CePd2Si2 (space group I4/mmm, #139), -2.4% (001) biaxial strain by DFT-PBEsol -> density of states at the Fermi level 1.206 states/eV per atom, ΔE vs. the undeformed cell 10.85 meV atom⁻¹, average in-plane stress (tensile positive) -4.258 GPa